Calculations on Ta3Si (space group P42/n) with r2SCAN+rVV10 yield a volume of 16.7 Å³ per atom.
With RPBE, we obtain for the (11-21) surface of HfSn2 (space group P6222) an adsorption energy of H by RPBE of -0.40 eV, an adsorption energy of OH by RPBE of -1.56 eV and an adsorption energy of H less that of OH by RPBE of 1.16 eV.
With r²SCAN, we obtain for the (010) surface of La$_7$O$_2$Pb$_3$ (space group Cmmm) a surface energy of 0.48 J/m².
Calculations on MoTa$_2$ (space group I4/mmm) with r²SCAN yield a calculated band gap of 0.00 eV.
Calculations on BaGaO$_6$SrTa (space group F$\bar{4}$3m) with r²SCAN yield an electronic permittivity by r2SCAN of 4.33.
Calculations on Er$_2$GeS (space group R$\bar{3}$m) with r²SCAN (remark: 4f moments left out) yield a net magnetic moment of 0.00 μB per atom.
Calculations on 8H-CSi with GW (G₀W₀@r2SCAN) yield a calculated band gap of 3.02 eV. As measured, it has a band gap of 2.86 eV (8H, indirect, exciton gap).
Calculations on ordered Cd$_{0.8}$Zn$_{0.2}$S (space group R3m) with the study of doping limits (r2SCAN, against HSE06's band edges) yield a n-type doping limit below the conduction-band bottom of -0.54 eV and a p-type doping limit above the valence-band top of 0.00 eV.
Calculations on the (131) surface of TiGeSi (space group Cmcm) with r²SCAN yield an adsorption energy of whole H2O in r2SCAN of -0.87 eV.
Calculations on a Si$_\text{i}$ center in Cu$_2$SnZr (space group P6$_3$/mmc) with r²SCAN yield a volume that one added Si atom takes up of 22.4 Å³ and a change of the cell's net moment with one Si atom added of 0.00 μB.
With a learned potential, on slabs that it relaxed and DFT didn't, we obtain for Sc$_9$Te$_2$ (space group Cmc2$_1$) a mean surface energy of the equilibrium shape, from slabs that a learned potential relaxed and DFT didn't of 1.30 J/m², a share of the equilibrium shape on its main form of face, from slabs that a learned potential relaxed and DFT didn't of 19 %, a flatness of the equilibrium shape, from slabs that a learned potential relaxed and DFT didn't of 1.108, an elongation of the equilibrium shape, from slabs that a learned potential relaxed and DFT didn't of 1.05 and a sphericity of the equilibrium shape, from slabs that a learned potential relaxed and DFT didn't of 0.96.
Calculations on the (10$\bar{1}$0) surface of GaInTe (space group P3m1) with r²SCAN yield a surface energy of 0.28 J/m².
With r²SCAN, we obtain for Ge$_2$Ni$_3$Sr (space group P6$_3$/mmc) a formation energy of -0.46 eV per atom.
With r²SCAN, we obtain for the (114) surface of Pd$_2$Si$_2$Th (space group I4/mmm) a surface energy of 1.59 J/m².
With r²SCAN, we obtain for the (011) surface of Nb$_2$NiSi$_2$ (space group Immm) (NSP calculation) a work function of 4.43 eV.
Calculations on Bi$_2$CuFeO$_6$ (space group P2$_1$/c) with r2SCAN+U yield a calculated least direct gap of 0.43 eV.
Calculations on the (30$\bar{1}$) surface of As$_2$SbSe$_6$ (space group C2/c) with r²SCAN yield a work function of 4.97 eV.
Calculations on the (100) surface of CaGdPt$_4$ (space group F$\bar{4}$3m) with r²SCAN yield a work function of 3.37 eV.
With r²SCAN, we obtain for MgN$_3$Ta$_2$ (space group P6$_3$/mcm) a calculated band gap of 0.00 eV.
With r²SCAN, we obtain for the (110) surface of AgPdSc$_2$ (space group Fm$\bar{3}$m) a surface energy of 1.23 J/m².
With r²SCAN, we obtain for BeHf$_6$N$_4$ (space group R$\bar{3}$m) a shear modulus of 121 GPa and a Young's modulus of 300 GPa.
With r²SCAN, we obtain for the (10$\bar{1}$1) surface of AlC$_2$Ta$_3$ MAX phase a surface energy of 2.53 J/m².
Calculations on IrO$_6$Sr$_3$ (space group P2$_1$/c) with r²SCAN yield a bulk modulus of 115 GPa.
Calculations on a P$_\text{O}$ center in Ca$_3$O$_7$Si$_2$ (space group P2$_1$/c) with r2SCAN, against HSE06's band edges yield a peak of the defect's emission of 2.42 eV and a defect's classical barrier to capture of 1.47 eV.